First-principles data

elemental silicon, selenium on a lattice site adjacent to an interstitial nickel atom, charge +1, spin 1/2, about Cs symmetry, nucleus: Se with 1 Ni at 2.43 Å and 4 Si at 2.46 to 2.68 Å, part of the defect, 2.49 Å from the atom with the most spin
functional: r²SCAN on HSE06 geometries
remark: probably depends on the cell's size; the isotropic part lacks core polarization; in a test radical the isotropic part was over 25% off the all-electron value
isotropic ⁷⁷Se hyperfine coupling constant: 1709 MHz
anisotropic ⁷⁷Se hyperfine coupling constant b (A∥ = a + 2b): -8.02 MHz